Computed values

Calculations on Be on B's site next to Mg on B's site in BN (space group F-43m) (charge -1, spin 1/2, about Cs symmetry, nucleus: B with 4 N at 1.53 to 1.57 Å, 2.75 Å from the atom with the most spin, mean of 2 alike) with r2SCAN on HSE06 geometries (remark: in a test radical the isotropic part was over 25% off the all-electron value) yield a ¹¹B Fermi contact term A_iso of -6.95 MHz and an axial part b of the boron-11 hyperfine tensor (where A∥ = a + 2b) of 0.74 MHz.